Calculated properties

amorphous SiCN:H dielectric whose H atomic fraction is 39% (represented by Si36N22C28H54), reaction Si-C + CH3OH → Si-OCH3 + H-C of one molecule with one Si-C bond, at the transition state for a single 1.96 Å bond selected for its low TS energy, attacked Si coordinated by 1 N and 3 C, leaving C by 1 H and 3 Si at 102°, 111° and 121° to that bond / r2SCAN+rVV10 (remark: the glass is a bond-switching model) / Bader charge on the attacked Si atom: 2.84 e / partial charge (Bader) on the leaving C: -1.88 e / net atomic charge of the molecule's O from Bader analysis: -1.34 e / net atomic charge of the transferred H from Bader analysis: 0.65 e